{"formula": "amorphous SiO2 with 4.1 OH per nm², carrying the product of O-H* + Mo(cht)(CO)3 → O-Mo(CO)3(cht·H)*", "case": "reaction Mo(CO)3(cht·H)* + H2 → MoH(CO)3(cht·H)* + H* (with that H on an atom that held the fragment), 1.45 nm² cell", "xc": "HSE06-D3(BJ)//r2SCAN+rVV10", "remark": "not checked against measurements; a lower path may exist; one patch of a glass that a learned potential made; the reference surface relaxed to a lower form; the slab has a lower form", "transition-state level, with the zero of energy at the separated reactants [eV]": 1.19}
{"formula": "bare W(110)", "case": "inhibitor layer of 1-hexyne (bound by BuCCH → C6H9* + ½ H2), 1.48 nm² cell", "xc": "optB88-vdW//r2SCAN+rVV10", "remark": "r2SCAN+rVV10 missed its lab check on layers' densities and losses", "reaction energy per molecule for raising the grafting density from 4 to 4.7 nm⁻² [eV]": -3.18}
{"formula": "isolated Be⁰–Cd⁰ atom pair", "case": "lowest electronic state found", "xc": "scalar-relativistic r2SCAN", "highest occupied orbital eigenvalue εH at 0.9 Å [eV]": -4.42, "highest occupied orbital eigenvalue εH at 1 Å [eV]": -4.40, "highest occupied orbital eigenvalue εH at 1.1 Å [eV]": -4.38, "highest occupied orbital eigenvalue εH at 1.2 Å [eV]": -4.34, "highest occupied orbital eigenvalue εH at 1.3 Å [eV]": -4.27, "highest occupied orbital eigenvalue εH at 1.4 Å [eV]": -4.18}
{"formula": "BeO", "sg": "No. 186", "case": "I2 stacking fault on (0001), under 3% compressive strain along the plane's normal, counting the work against that constant stress", "xc": "HSE06 on r2SCAN geometries", "remark": "not checked against measurements", "planar fault energy [mJ/m²]": 116}
{"formula": "TiN(111) slab capped by a complete O plane in place of the next N plane, with one O–H bond per three capping O atoms", "case": "C atom (in C4HF5, which has no bond to the surface; bonded to 2 F and C; one of 2 alike) of reacted hexafluorobutadiene (split into C4HF5 (with H from the slab, with no bond to the surface) and HF (with H from the slab, with no bond to the surface)), coverage 1.08 per nm²", "xc": "RPBE ΔSCF on r2SCAN+rVV10 geometries", "remark": "not checked against measurements; an idealized termination; other products may be lower; a charge-transfer final state, so the main line may lie higher", "work-function-corrected C 1s BE shift (adsorbate-free surface Φ added) relative to C bonded to 2 F and C in gas-phase C4F6 [eV]": -3.96}
{"formula": "otherwise H-covered Si0.25Ge0.75(001)-2×1", "case": "reaction Si2H6(g) → SiH3* + SiH3* (dissociative adsorption) at the two atoms of one dimer (bare Si and bare Si), 2.51 nm² cell", "xc": "HSE06-D3(BJ)//r2SCAN+rVV10", "remark": "not checked against measurements; one random arrangement of the alloy", "ΔE_ads before reaction (negative if bound) [eV]": -0.63, "energy of the product relative to the separated reactants [eV]": -2.82}
{"formula": "NH2/H-terminated AlN(10-10) (one NH2 per surface Al, one H per surface N)", "case": "reaction N-H* + GaMe3 → N-GaMe2* + CH4 (first ligand exchange), 0.93 nm² cell", "xc": "HSE06-D3(BJ)//r2SCAN+rVV10", "calculated E_LUMO − E_HOMO of the thin slab before the step (surface states counted) [eV]": 4.92, "vacuum-aligned highest occupied eigenvalue of the initial slab [eV]": -5.92, "E_LUMO − E_vac of the slab before reaction [eV]": -1.00, "calculated thin-slab Eg at the TS including surface states [eV]": 3.98, "calculated electronic gap of the thin slab model with its surface states following the reaction and release of any volatile product [eV]": 4.90, "top of the slab's occupied states referenced to vacuum after the step once any gaseous product has left [eV]": -6.02}
{"formula": "an isolated pair of neutral Mo and Tl atoms", "case": "lowest electronic state found, relative to the separate atoms", "xc": "scalar-relativistic Hartree-Fock", "remark": "not checked against measurements; lacks spin-orbit coupling, which matters here", "interaction energy at a separation of 1.1 Å [eV]": 187.9, "interaction energy at a separation of 1.2 Å [eV]": 126.1, "interaction energy at a separation of 1.3 Å [eV]": 86.91, "interaction energy at a separation of 1.4 Å [eV]": 60.73, "interaction energy at a separation of 1.5 Å [eV]": 42.20, "interaction energy at a separation of 1.6 Å [eV]": 29.52}